At the DFT-r2SCAN level, the (100) surface of Cd2HgS2Te (space group No. 44) (12.9 Å film) shows an electron affinity (EA) of 4.29 eV.
According to DFT-r2SCAN, MgTiNi (space group No. 129) has a density of states within about 0.2 eV of the Fermi energy of 0.815 states/eV per atom.